First-principles data

Q: What does r²SCAN on HSE06 geometries give for Cu_i–Al_Hf in monoclinic HfO2 (P21/c) (charge +3, spin 1/2, about C1 symmetry, nucleus: Cu with 5 O at 1.80 to 2.36 Å, 1 Al at 2.53 Å and 1 Hf at 2.68 Å, part of the defect, 3.24 Å from the atom with the most spin)?
A: The ∫(ρ↑ − ρ↓) dV over the atom's Voronoi cell is 0.001 electrons.